| formula | case | theory | remark | result |
|---|---|---|---|---|
| additional hafnium atom in the amorphous Cu50Ta50 matrix | largest-void insertion with ionic relaxation, mean of the per-site values | PBEsol on r2SCAN geometries | the same calculation in r2SCAN missed its lab check; a learned potential made the glass; some hops end in hardly any well; single hops understate the barrier to diffusion | minimum migration energy for one hop 1.44 eV |
| additional lanthanum atom in the amorphous W50Si20N30 matrix | largest-void insertion with ionic relaxation, mean of the per-site values | PBEsol on r2SCAN geometries | the same calculation in r2SCAN missed its lab check; a learned potential made the glass; other atoms move most in some hops; some hops end in hardly any well; single hops understate the barrier to diffusion | minimum migration energy for one hop 3.11 eV; dissolution energy at the saddle point of the lowest-barrier hop, relative to bulk La 1.26 eV |
| additional silicon atom in the amorphous Mo2C matrix | largest-void insertion with ionic relaxation, mean of the per-site values | PBEsol on r2SCAN geometries | the same calculation in r2SCAN missed its lab check; a learned potential made the glass; other atoms move most in some hops; some hops don't start from their lowest state; single hops understate the barrier to diffusion | minimum migration energy for one hop 1.15 eV; dissolution energy at the saddle point of the lowest-barrier hop, relative to bulk Si 1.35 eV |
| additional antimony atom in the amorphous Ru50Ti50 matrix | largest-void insertion with ionic relaxation, mean of the per-site values | PBEsol on r2SCAN geometries | the same calculation in r2SCAN missed its lab check; a learned potential made the glass; single hops understate the barrier to diffusion | minimum migration energy for one hop 0.93 eV |